According to RPBE ΔSCF on r2SCAN+rVV10 geometries, a surface Cu atom (bonded to 9 Cu, and to O of the adsorbate; 0.1 Å above the adsorbate-free surface's top heavy atom; one of 3 alike) beside intact adsorbed Ti(OiPr)4 on bare Cu(111) (coverage 0.67 per nm²) (remark: its lab check passed, but had no case like this) has a Cu 2p3/2 core-level binding energy relative to EF (calibrated against one experimental peak) of 932.54 eV and an EB(Cu 2p3/2) − EB(substrate Cu 2p3/2) of -0.27 eV.
According to HSE06 on r2SCAN geometries, an In atom (bonded to 5 O; 3.52 Å from the defect) at an O vacancy holding one H (charge -1; as H on metal; the missing O was bonded to 3 In; nearest metals In at 1.8 Å, In at 2.0 Å, In at 3.0 Å, In at 3.5 Å and Zn at 3.5 Å) in amorphous In-Zn oxide (In:Zn = 2:1) (remark: such values missed their lab check, which had only other elements; a learned potential made the glass; it may ionize in a larger cell; metals trap two of the electrons, and in HSE06 such forms are almost never as stable as charge +1; includes a lasting rearrangement of the glass) has a C_Q(¹¹⁵In) of -193 MHz.